First-principles data

Calculations on Mo-doped Σ5 (310)[001] symmetric tilt grain boundary in fcc Cu (substitutional solute on the Cu site, 2.47 atoms nm⁻²) with PBEsol (remark: the functionals differ on the solute's moment) yield a μ(Mo solute) of 0.00 Bohr magnetons.